Computed values

Q: What does HSE06 on r2SCAN geometries give for a Ga atom (bonded to 4 O; to 5 O without the defect; 2.46 Å from the defect) at an O vacancy (charge +2; the missing O was bonded to 1 In, 2 Ga and 1 Zn; nearest metals In at 2.4 Å, Ga at 2.5 Å, Zn at 2.5 Å, Ga at 2.7 Å and Ga at 3.3 Å) in amorphous InGaZnO4 of low density (5.53 g/cm³) (remark: such values missed their lab check; a learned potential made the glass)?
A: The quadrupole coupling C_Q of ⁷¹Ga is 9.9 MHz.